First-principles data

RPBE at r²SCAN's lattice predicts that a B–B defect pair (B_Si–B_Si) in beta-CSi (3C polytype, charge state 0, point group Cs) has a length of the shortest B–C bond at the defect center of 1.610 Å and a ⟨d(B–C)⟩ (3 neighbors, defect B with the larger minimum B–C distance) of 1.637 Å.